## CsCl-type CuZr
PBEsol results
cell volume per atom: 16.8 Å³/atom

## monoclinic Au1 Cu1 Mg3 Y2 (C2), C2 atomic arrangement
HSE06 results
N(E) within ~0.4 eV of E_F: 0.494 states/eV per atom